TASK run on interstitial O near SiO2 on Si-strained Si0.75Ge0.25(001), 1.8 Å into the Si0.75Ge0.25 from interface 1, 2 Si neighbours at charge 0, 2 Si at charge -2 (remark: one site in one model; one charge is only metastable; the defect moves or rebonds away from this site; its depth differs with its charge; the same calculation in HSE06 missed its lab check) finished: transition level above valence band of Si0.75Ge0.25 (0/-2) = 2.26 eV